Calculations on a surface Co atom (bonded to H and 9 Co, and to Si of the adsorbate; 0.1 Å above the adsorbate-free surface's top heavy atom; one of 2 alike) beside reacted SiH2Cl2 (split into Cl2Si (on Co) and 2 × H (on Co)) on clean Co(0001) (coverage 1.19 per nm²) with r2SCAN ΔSCF on r2SCAN+rVV10 geometries (remark: its lab check passed, but had no case like this; other products may be lower; about the mean of a spin-split line) yield a XPS chemical shift of Co 2p3/2 from the substrate component of 0.05 eV, a Co 2p3/2 core-level shift excluding final-state screening, relative to the same line of the substrate of -0.12 eV and a core-hole screening contribution to the Co 2p3/2 BE shift relative to the substrate signal of 0.17 eV.